With r2SCAN, we obtain for Zr₄Co₇Cu in #166 a net moment of 0.56 μB per atom.
With r2SCAN, we obtain for AcZr2N3 in Immm a density of 8.20 g/cm³, an energy above competing phases of 35 meV/atom, a cohesive energy of 6.58 eV/atom and a states at Fermi level of 0.30 per eV per atom.
With r2SCAN+rVV10, we obtain for the (102) facet of HgNb₇S₁₆ in #13 a surface energy of 0.32 J/m².
Calculations on the (110) facet of KLi₃Ba₂Y₂ZrO₉ in #20 with G0W0@r2SCAN, with the vacuum from r2SCAN (remark: about 0.9 eV more on a face of like energy) yield an ionisation energy by G0W0 of 5.68 eV and an electron affinity by G0W0 of -0.29 eV.
With r2SCAN, we obtain for Ru₅Si₃ in #55 a shear modulus of 123 GPa and a Young's modulus of 319 GPa.
With PBEsol, we obtain for La₂AgPd₅S₈ in #47 a net moment of 0.00 μB per atom.
Calculations on BaSc₆Se₉ in #189 with r2SCAN yield a computed band gap of 0.00 eV.
With r2SCAN, we obtain for Mn₃Fe₂GeSi₂ in #63 a largest atomic moment of 3.33 μB, a magnetisation of 1.54 T, a size of the spin polarisation at Fermi level of 23 % and a lead of parallel spins over the best other order of 23 meV per magnetic atom.
With r2SCAN, we obtain for HfTiSi₃Se in #63 a shear modulus of 58 GPa and a Young's modulus of 134 GPa.
Calculations on CdAl₂O₄ in #166 with r2SCAN yield a density of 4.98 g/cm³, an energy above competing phases of 196 meV/atom and a cohesive energy of 5.32 eV/atom.
With r2SCAN, we obtain for Ba₂Gd₅Te₇ in #139 a largest atomic moment of 7.16 μB, a magnetisation of 0.00 T, a size of the spin polarisation at Fermi level of 0.00 % and a lead of parallel spins over the best other order of -45 meV per magnetic atom.
Calculations on the (0001) facet of Ta₃SnC₂ in #194 with r2SCAN (remark: on the Ta side of (0001), with the saddle 0.36 eV below the gas) yield a barrier to splitting gaseous H2O in r2SCAN of 0.00 eV.
Calculations on the (114̄) facet of (CO₂)₂(SO₃) in #4 with r2SCAN+rVV10 yield a surface energy of 0.14 J/m².
Calculations on the (0001) facet of Ti₈NiIn₃B₁₂ in #147 with the study of adsorption in HSE06+D4 (starting from r2SCAN's structures) yield an adsorption energy of H by HSE06+D4 of -0.84 eV, an adsorption energy of CO by HSE06+D4 of -1.59 eV and an adsorption energy of H less that of CO by HSE06+D4 of 0.75 eV.
Calculations on Cd₃SiAs₂S₂ in #115 with G0W0 with spin-orbit coupling yield a computed band gap of 0.53 eV.
With HSE06, we obtain for Ba₂CuWO₆ in #139 a computed least direct gap of 3.81 eV.
Calculations on the (11-23) surface of LiB2 in P6/mmm with r2SCAN yield a work function of 3.92 eV.
Calculations on Ca4Ga6O12(O2) in R3m with HSE06 yield a computed least direct gap of 4.49 eV, a computed band gap with spin-orbit coupling of 4.45 eV, a density of 3.55 g/cm³ and an energy above competing phases of 26 meV/atom.
Calculations on Mo₃TeS₅ in #36 with r2SCAN+rVV10 yield a net moment of 0.00 μB per atom.
Calculations on the (010) facet of ScGa₃N₄ in #8 with r2SCAN yield an ionization potential of 5.08 eV.
Calculations on Cd₃Sn₂TeI₄Br₄ in #164 with r2SCAN+rVV10 yield a bulk modulus of 20 GPa.
Calculations on YCu₂Al₃ in #191 with r2SCAN yield a spin polarisation of the current, negative for the minority spin of 0.00 %, a lowest plasma frequency of any direction of 4.27 eV, a highest plasma frequency of any direction of 4.77 eV, a resistivity times mean free path of 17.9 10⁻¹⁶ Ω m², a resistivity times mean free path, along the best axis of 16.4 10⁻¹⁶ Ω m² and a resistivity times mean free path, along the worst axis of 22.2 10⁻¹⁶ Ω m².
With r2SCAN, we obtain for Ag₂Al in #129 an energy of formation of 0.01 eV per atom.
Calculations on half-Heusler ZrRuTe with r2SCAN yield a computed band gap of 1.39 eV.